DFT results

p-OSG (SiCOH) with 2 CH3 per 3 Si (cell composition Si₂₇C₁₈O₄₅H₅₄), one Xe atom, at one cell's bottleneck, centred 2.39 Å from the nearest atom of the undisturbed glass, closest contact Xe to H 3.01 Å by rev-vdW-DF2 on r2SCAN+rVV10 geometries (remark: not checked against measurements; the glass is a bond-switching model; the gas only turns or shifts at the saddle; one of the path's saddles is unconfirmed, so the barrier may be too low; the top is approximate, as no saddle converged) → barrier to permeation (highest point of the easiest path through the glass, relative to the free gas) -0.01 eV, barrier to diffusion (highest point of the easiest path through the glass, relative to the lowest site) 0.25 eV
amorphous oxide with a metal composition of In:Ga:Zn = 2:2:1, H atom (of a hydroxyl; nearest O at 0.986 and 1.70 Å; its O has Zn at 1.99 Å (which has 4 O), In at 2.15 Å (6 O)) at interstitial H (charge +1; as a hydroxyl; nearest metals Zn at 2.3 Å, Zn at 2.5 Å, In at 2.7 Å, Ga at 2.9 Å and Ga at 3.0 Å) by LAK on r2SCAN geometries (remark: such values missed their lab check, which had only other elements; a learned potential made the glass; includes a lasting rearrangement of the glass) → quadrupole coupling C_Q of ²H 0.225 MHz, field-gradient asymmetry η 0.01
CH₃CH(a) → CH₂CH(a) + H(a) on the Si-terminated (111) face of TiSi₂, Strukturbericht C54 by optB88-vdW//rev-vdW-DF2 (remark: not checked against measurements) → reaction energy (each species adsorbed separately) 0.03 eV
cubic Mo (space group Im3̄m, cubic), vacancy-mediated migration of Fe, on Mo's site, paired with a vacancy of Mo by optB86b-vdW on r2SCAN geometries (remark: the same calculation in r2SCAN missed its lab check on differences between solutes) → activation energy of diffusion with equilibrium vacancies 3.88 eV, activation energy of diffusion at a fixed vacancy concentration 0.98 eV
thermal ALD of CuAl2 on Al-terminated θ-CuAl2(001) from Cu(P(CH3)3)(acac), then Al(C2H5)3, doses: 10 Pa for 2 s then 100 Pa for 10 s, with 5 s purges, acac: acetylacetonate by a mean-field microkinetic model on optB88-vdW//rev-vdW-DF2 (worse than guessing on published processes) (remark: this model missed its lab check; the precursor already loosens a ligand as it lands; the model has no sink for the precursor's carbon, so any that stays limits growth; saturation is unsure, as dense layers rebuild the surface; no growth of CuAl2, with solid Al2O3 favoured; that may be false, as this functional puts deposition too far uphill; the co-reactant alone keeps depositing its own metal; not yet steady) → net Al growth per cycle (400 °C) 0.0076 atoms/nm², net Cu growth per cycle (400 °C) 0.00 atoms/nm²
low-density non-crystalline InGaZnO₄ (mass density 5.53 g/cm³), O atom (bonded to 1 Ga and 3 Zn; to 1 Ga and 2 Zn without the defect; 3.71 Å from the defect) at an O vacancy holding one H (charge -1; as H on metal; the missing O was bonded to 1 Ga and 2 Zn; nearest metals Ga at 1.6 Å, Zn at 2.4 Å, Zn at 2.8 Å, Zn at 3.3 Å and Ga at 3.3 Å) by r2SCAN (remark: such values missed their lab check; a learned potential made the glass; metals trap two of the electrons, and in HSE06 such forms are almost never as stable as charge +1) → quadrupole coupling C_Q of ¹⁷O 3.77 MHz, field-gradient asymmetry η 0.60
the aqueous equilibrium [Ti(OH)4(H2O)2] + C6H6O2 ⇌ [Ti(C6H4O2)(OH)2(H2O)2] + 2 H2O, ligand, in any protonation state: catecholate by ωB97M-V/SMD//B3LYP-D4 with 12 explicit outer waters (remark: not checked against measurements, and ωB97M-V/SMD's mean absolute error on binding constants is 1.8 log units) → log10 of the equilibrium constant at 25 °C 6.3, standard Gibbs energy of reaction at 25 °C -35.9 kJ/mol
gas-phase dissociative ionization e⁻ + HfCpF2 → HfF2 + Cp⁺ + 2 e⁻ by ωB97M-V//ωB97X-D3(BJ) (remark: not checked against measurements; the spin-orbit correction may lower a closed shell slightly too much) → thermochemical threshold energy at 0 K 12.57 eV
the gas-phase dissociation NCl2Br⁻ (much stretched) → NClBr + Cl⁻ by ωB97M-V//ωB97X-D3(BJ) (remark: not checked against measurements) → dissociation energy at 0 K 0.47 eV
wurtzite AlN with Zn on 8.33% of the cation sites and Hf on 8.33% of the cation sites, stress-free, one quasi-random Al40Zn4Hf4N48 cell by r2SCAN+rVV10 → density 4.353 g/cm³, effective polar phonon frequency (perpendicular to c) 636 cm-1, effective polar phonon frequency (along c) 534 cm-1
near-interface oxygen vacancy in a-HfO₂/a-SiO₂, 1.5 Å into the amorphous SiO2 from interface 1, total charge +2, reaction: H in the O vacancy + H on a nearby anion → the vacancy + H2 by r2SCAN + transition-state theory with a kT/h prefactor (remark: one path at one site in one model; more than one step, with one saddle converged; the reactants have a lower arrangement; not checked against measurements) → log10 of the zero-point-corrected forward rate per second (at 125 °C) 0.2, log10 of the zero-point-corrected forward rate per second (at 400 °C) 5.6
polar orthorhombic Hf₀.₅Zr₀.₅O₂ (space group 29) with cation-site Nd at 12.5% and compensating O vacancies on 3.12% of the O sublattice, stress-free, one quasi-random Hf14Zr14Nd4O62 cell, single domain, axis 1 the long one and 3 along the polarization as counted from fluorite by HSE06 (remark: not checked against measurements) → elastic constant C44 76 GPa, elastic constant C55 55 GPa, elastic constant C66 94 GPa